the gas-phase dissociative electron attachment e⁻ + c-C4H3F5 → C4H3F4⁻ (SMILES F[C]1CC(F)C1(F)F) + F (parent molecule: 1,1,2,2,3-pentafluorocyclobutane) was studied in ωB97M-V//ωB97X-D3(BJ) (remark: not checked against measurements), where its thermochemical threshold Eth(0 K) equals 3.58 eV.
Within RPBE, N2H4 adsorbed on the clean Mo(110) surface (coverage 0.89 per nm², intact) is found to have a shortest N_ads–Mo_surf bond distance of 2.35 Å.
Within r2SCAN+rVV10//rev-vdW-DF2, AlF3 adsorbed on Rh(111) (remark: the same calculation in rev-vdW-DF2 missed its lab check; the slab's lower magnetic state isn't used) is found to have an adsorption energy E_ads (negative = bound) of -1.69 eV and an energy of formation from Al(s), HF(g) and H2(g) of -5.48 eV.
A Zn atom (bonded to 3 O; 2.89 Å from the defect) at interstitial H (charge +1; as a hydroxyl; nearest metals Zn at 2.6 Å, In at 2.6 Å, In at 2.7 Å, Zn at 2.9 Å and Zn at 3.1 Å) in amorphous InGaZnO4 of low density (5.24 g/cm³) was studied in HSE06 on r2SCAN geometries (remark: such values missed their lab check; a learned potential made the glass), where its electric quadrupole interaction constant C_Q(⁶⁷Zn) equals 51.1 MHz.
Within harmonic transition-state theory on RPBE//rev-vdW-DF2, the splitting of adsorbed CH3CH2C into adsorbed CH3CHC and one hydrogen adatom on the silicon-terminated (10-11) plane of hexagonal MoSi2 is found to have a log10 kf(200 °C) in s⁻¹ of 8.7, a log10 kf(300 °C) in s⁻¹ of 9.3, a log10 kf(400 °C) in s⁻¹ of 9.8 and a base-10 logarithm of the per-site reverse rate constant in s⁻¹ at 300 °C and unit coverages of 8.4.
interstitial H near the Al2O3/Si(001) interface (0.2 Å into the Si from interface 2, the lower (001) face of Si against Al2O3, bonded to 1 O at charge +1, bonded to 1 Si at charge -1, Fermi level at the VBM of Si, against H2 molecules) was studied in HISS (remark: one site in one model; not checked against measurements), where its E_f (q = +1) equals 0.14 eV, its E_f (q = 0) equals 1.19 eV and its E_f (q = -1) equals 1.83 eV.
dual cation-doped m-Hf0.5Zr0.5O2 (P21/c) with Y on 6.25% and Sc on 6.25% of cation sites and charge-compensating vacancies on 3.12% of O sites (stress-free, one quasi-random Hf14Zr14Y2Sc2O62 cell) was studied in r2SCAN+rVV10, where its mass per unit volume equals 7.436 g/cm^3 and its effective frequency of the polar phonons equals 344 cm⁻¹.
Within r2SCAN+rVV10, the ligand transfer F* + SiHCl(CH3)2 → Cl* + SiHF(CH3)2, which hands Cl to a top In atom (originally bonded to 6 F) on (01-12) InF3 (1.17 nm² cell) (remark: not checked against measurements) is found to have an adsorption energy of the unreacted molecule (negative = exothermic) of -0.53 eV, an energy change of reaction, separated reactants to products after desorption of -0.71 eV, a final-state energy before desorption, relative to the separated reactants of -1.20 eV and an E_des of the gaseous product of 0.49 eV.
The reaction Mg-O + H2O → Mg-OH + H-O of one molecule with one Mg-O bond in amorphous MgAl2O4 (at one 2.27 Å bond picked for a low transition state, with the attacked Mg bonded to 5 O, and the leaving O to 2 Al and 2 Mg at angles of 86°, 89° and 127° to the bond) was studied in rev-vdW-DF2 on r2SCAN+rVV10 geometries (remark: barely checked against measurements; a learned potential made the glass; other bonds change too; probably about 0.2 eV too low, to judge by coupled cluster on molecules; the search is unsure in glasses with a metal; next to no barrier is left with zero-point energy), where its reaction barrier measured from the molecule's most stable state beside the bond equals -0.01 eV.
the gas-phase ligand exchange SiCl4 + Al(N(CH3)2)3 → SiCl3N(CH3)2 + Al(N(CH3)2)2Cl was studied in r2SCAN-D4//ωB97X-D3(BJ) (remark: not checked against measurements), where its enthalpy change from reactants to products at 298 K equals -70.5 kJ mol⁻¹.
The etch step (*Ge)(*Si)(*SiH)SiH + H(g) → (*Ge)(*Si)SiH2 + *SiH• (H• breaking the Si-Si dimer bond; Ge in place of one of the site's Si neighbours) on Si(100)-(2×1):H with one H on each dimer atom (1.18 nm² cell) was studied in HSE06-D3(BJ)//r2SCAN+rVV10 (remark: not checked against measurements), where its energy of reaction, separated reactants to product equals -1.24 eV.
Within HSE06 (partly with r2SCAN force constants) + T-matrix and Boltzmann transport, H at an interstitial site (H_i) in diamond (C) (charge -1, no free-carrier scattering, 1e20 defects/cm³) (remark: the same calculation in r2SCAN missed its lab check on dopants that give free carriers; from a small supercell, whose images affect the defect strongly) is found to have an average rate of phonon scattering by defects at 4 THz of 0.15 ns⁻¹, an average rate of phonon scattering by defects at 6 THz of 0.83 ns⁻¹, an average rate of phonon scattering by defects at 8 THz of 3.0 ns⁻¹, an average rate of phonon scattering by defects at 12 THz of 24 ns⁻¹, an average rate of phonon scattering by defects at 16 THz of 94 ns⁻¹ and an average rate of phonon scattering by defects at 24 THz of 59 ns⁻¹.
Within DFT-r2SCAN, a Zn atom (bonded to 5 O; to 4 O without the defect; 2.72 Å from the defect) at interstitial H (charge -1; as a hydroxyl; nearest metals Ga at 2.6 Å, Zn at 2.7 Å, Ga at 3.1 Å, Ga at 3.2 Å and Ga at 3.3 Å) in amorphous Ga-Zn oxide (Ga:Zn = 5:1) (remark: not checked against measurements; a learned potential made the glass; metals trap two of the electrons, and in HSE06 such forms are almost never as stable as charge +1; includes a lasting rearrangement of the glass; without the cell's charged background, about 0.2 eV higher per unit of positive charge; with the core hole its sign may differ) is found to have an initial-state Zn 1s core-level shift (CLS) from the mean Zn binding energy in the defect-free film of -0.33 eV and a ΔEB(Zn 1s, initial state) with respect to the same site in the defect-free cell of -0.30 eV.
Within r2SCAN + a Boltzmann size-effect model, AuAl intermetallic (P21/m, #11) ((101) top surface, current along [010], single crystal with fully diffuse surfaces) (remark: not checked against measurements; its bulk resistivity comes from a calculation that missed its lab check) is found to have a ρ_film (5 nm, 295 K) of 26.3 μΩ·cm, a ρ_film (10 nm, 295 K) of 20.4 μΩ·cm and a ρ_film (20 nm, 295 K) of 17.3 μΩ·cm.
Within ωB97M-V/C-PCM//B3LYP-D4, Si nitride Si-N bond cleavage by F⁻ (Si(NHSiH3)(NH2)2-NH2 cluster, water as solvent) (3 further explicit waters, etchant at 1 mol/L, associative path) (remark: this method missed its lab check) is found to have a reactant-complex free energy at 25 °C, referenced to the free reactants of 31.5 kJ mol⁻¹, a Gibbs energy of activation Δ‡G for TS1 measured from the isolated reactants (formation of the Si-F bond, 25 °C) of 71.8 kJ mol⁻¹, a Gibbs free energy of the first intermediate (adduct) relative to the separated reactants at 25 °C of 46.2 kJ mol⁻¹, a Gibbs free energy of the second transition state (H transfer) relative to the separated reactants at 25 °C of 55.3 kJ mol⁻¹, a relative free energy at 25 °C of the adduct formed as the second intermediate, with the sum of the isolated reactants set to zero of 39.2 kJ mol⁻¹ and a G(TS3, Si-N breaking) − ΣG(isolated reactants) at 25 °C of 60.9 kJ mol⁻¹.
the loss of one O atom from adsorbed WOF2 to the W(110) surface, leaving WF2* and O* was studied in rev-vdW-DF2 (remark: this method missed its lab check; the barrier may be too low, as DFT didn't follow the whole path), where its barrier height from the adsorbed reactant to the transition state equals 0.33 eV and its ETS − E(gas-phase reactant) equals -4.31 eV.
Within r2SCAN+rVV10, an O atom (bonded to C, and to Al of the surface) of intact adsorbed HCOOH on a-Al2O3 (7.2 F/nm²) (coverage 0.90 per nm²) (remark: one small patch, and a learned potential made the glass; the surface is metastable, as it has a lower form) is found to have a length of the O–C bond of 1.23 Å, an O(adsorbate)-Al(surface) bond distance of 1.89 Å and a height relative to the topmost heavy atom of the surface before adsorption of 0.1 Å.
Within CCSD(T)//ωB97X-D3(BJ), gaseous CH2BrI (name: bromoiodomethane) is found to have a vertical ionization energy of 9.62 eV.
the HfCl3(PH3) + Cl⁺ dissociation channel of isolated HfCl4(PH3)⁺ was studied in ωB97M-V//ωB97X-D3(BJ) (remark: not checked against measurements), where its E_diss at 0 K equals 8.35 eV.
the second transition state in the aqueous cleavage of the Ge-Ge bond of GeH2(GeH3)-GeH3 (a cluster model of germanium) by water (helped by H3PO4) (3 further explicit waters, etchant at 1 mol/L, direct path with no adduct; at this point: H transfer) was studied in B3LYP-D4/C-PCM, where its r(Ge–Ge_leaving) equals 4.221 Å and its magnitude of the imaginary wavenumber equals 740 cm⁻¹.
LuAu2 intermetallic (I4/mmm, #139) (r2SCAN structure) was studied in r2SCAN + Boltzmann transport with a constant mean free path (remark: this method missed its lab check), where its weak-field ordinary Hall coefficient at 295 K with the magnetic field along the a axis equals -1.91 ×10⁻¹⁰ m³/C, its ordinary Hall coefficient R0 in the low-field limit (T = 295 K, H ∥ c, negative for electrons) equals 3.26 ×10⁻¹⁰ m³/C and its directionally averaged low-field Hall coefficient R0 at T = 295 K equals -0.188 ×10⁻¹⁰ m³/C.
Within ωB97M-V//ωB97X-D3(BJ), gaseous Ru(allyl)I(CO)2 (name: (allyl)dicarbonyliodoruthenium) (remark: not checked against measurements; probably a little low, as the bonds to iodine come out too short) is found to have an EA (vertical) of 1.50 eV and an E(neutral) − E(anion) at the anion's equilibrium geometry of 2.68 eV.
Within r2SCAN+rVV10//rev-vdW-DF2, the reaction MoO(NH)Cl4* → MoO(HCl)NCl3* on Mo/N-terminated β-Mo2N(001) (remark: the same calculation in rev-vdW-DF2 missed its lab check; the barrier may be too low, as DFT didn't follow the whole path) is found to have a barrier height from the adsorbed reactant to the transition state of 1.51 eV.
Ge–Si bond oxidation in Ge(SiH3)(OH)2-SiH3 (SiGe cluster model) by aqueous H2O2 (4 further explicit waters, etchant at 1 mol/L, multistep oxidation) was studied in PBE0-D3(BJ)/SMD//B3LYP-D4 (remark: this method missed its lab check; the change with temperature is unreliable; ωB97M-V's barriers for Ge and SiGe are far above those from measured etch rates), where its per-bond log10 TST rate (rate in s⁻¹) for 1 M etchant at T = 80 °C equals -0.6.
interstitial H in a stack with an a-Al2O3 dielectric and Mo(110) top and bottom electrodes (5.9 Å from the electrode's outer plane at interface 1, in the amorphous Al2O3, 8.9×10¹³ per cm²) was studied in DFT-HSE06 (remark: one site in one model), where its stable charge state for EF at the electrode Fermi level equals 1 e, its electrons donated by the defect to the electrode (Bader) equals 0.30, its H–O bond length, the shortest bond of the H atom equals 0.960 Å and its charge state of the H atom by Bader charge partitioning equals 0.60 e.
Within r2SCAN+rVV10, ferroelectric orthorhombic (Pca2_1) HfO2(001) sandwiched between RuAl(110) electrodes under short-circuit conditions (8 cation planes thick, CsCl-type RuAl strained to fit the film, abrupt single-domain model, polarization counted from cubic fluorite, planes counted from the interface that the polarization points away from) (remark: not checked against measurements) is found to have an average cation Bader charge in cation layer 7 of 2.65 e and an average cation Bader charge in cation layer 8 of 2.34 e.
Within DFT-r2SCAN, H interstitial in an amorphous In-Ga mixed oxide (In:Ga = 3:1 by moles of metal) (180-atom sample no. 6, Fermi level at the conduction band minimum, against ½H2) (remark: a learned potential made the glass; not checked against measurements) is found to have a formation energy at the most stable site in charge state +1 of -1.17 eV and a most-stable-site formation energy (charge -1, only hydridic H counted at -1) of 1.17 eV.
Within rev-vdW-DF2, CH3O adlayer on the Al/Co-terminated CoAl(110) surface (0.91 nm² cell) is found to have a work function at a coverage of 6.6 per nm² of 2.61 eV, an average Bader charge per adsorbate at a coverage of 6.6 nm⁻² of -0.87 e, a work function at a coverage of 7.7 per nm² of 2.49 eV, an average Bader charge per adsorbate at a coverage of 7.7 nm⁻² of -0.87 e, a work function at a coverage of 8.8 per nm² of 2.35 eV and an average Bader charge per adsorbate at a coverage of 8.8 nm⁻² of -0.87 e.
Al(CH3CH(CH2)CH3)2(Me-amd)* on Al–Sc-terminated Al3Sc(111) (Me-amd: N,N'-dimethylacetamidinate) was studied in rev-vdW-DF2, where its longest carbon-nitrogen bond length in the adsorbate equals 1.48 Å and its intramolecular Al–N bond length of the adsorbed species equals 2.07 Å.
NH2 adsorbate on Mo3Si(110), Si-terminated was studied in optB88-vdW//rev-vdW-DF2 (remark: the same calculation in rev-vdW-DF2 missed its lab check), where its ΔEf [NH3(g)/H2(g) reference] equals -0.88 eV.
Zr-O bond breaking by HCl(aq) in ZrO2 modeled as a Zr(OH)3-OZr(OH)3 cluster (3 further explicit waters, etchant at 1 mol/L, its parts already together, a path on which the metal first binds the new group) was studied in r2SCAN-D4/SMD//B3LYP-D4 (remark: this method missed its lab check; includes the metal's uptake of water; the metal may hold too few waters; forms with a further bridge, which can be much lower, were left out), where its reactant-complex free energy at 25 °C, referenced to the free reactants equals -92.2 kJ mol⁻¹, its Gibbs energy of activation Δ‡G for TS1 measured from the isolated reactants (formation of the Zr-Cl bond, 25 °C) equals -76.9 kJ mol⁻¹, its Gibbs free energy change from the separated reactants to the bond-intact intermediate bearing a new non-water ligand on the metal center at 25 °C equals -104.7 kJ mol⁻¹, its ΔG(isolated reactants → transition state 2) for cleavage of the Zr–O bond at 25 °C equals -63.0 kJ mol⁻¹ and its relative free energy of the product complex (PC) at 25 °C, with the sum of the isolated reactants set to zero equals -76.3 kJ mol⁻¹.
gaseous RhF⁺ (quartet, cation of: rhodium monofluoride) was studied in B2GP-PLYP-D3(BJ)//ωB97X-D3(BJ) (remark: the doublet is spin-contaminated, so the true gap may differ much), where its doublet–quartet electronic energy gap (ED − EQ) equals 0.44 eV.